{"formula": "Ti2WNb2C5", "sg": "R3m", "case": "Hf substituting for Nb (site 2 of 2), 1 in 8", "xc": "vdW-DF3-opt1", "remark": "doubtful: the cells may differ in a second way, such as a distortion that only some of them made, so their differences needn't come from the stated change", "D(E) averaged from about 0.4 eV below to about 0.4 eV above E_F [states/eV per atom]": 0.305}
{"formula": "Co2PuSi2", "sg": "Fmmm, orthorhombic", "case": "substitutional platinum on the cobalt site (Pt_Co), substituted fraction x = 1/12", "xc": "DFT-PBEsol", "D(E) averaged from about 0.4 eV below to about 0.4 eV above E_F [states/eV per atom]": 1.688, "net spin magnetization integrated over the cell [μB]": 0.000, "largest on-site spin moment [μB]": 4.655}
{"formula": "Ga3Al3N4As2", "sg": "P3m1", "case": "neutral N vacancy (site 4 of 4), 36-atom cell", "xc": "DFT (LDA)", "D(E) averaged from about 0.4 eV below to about 0.4 eV above E_F [states/eV per atom]": 0.201}
{"formula": "Ba4CaInAl5", "sg": "P-6m2", "xc": "DFT-PBEsol", "D(E) averaged from about 0.4 eV below to about 0.4 eV above E_F [states/eV per atom]": 0.626}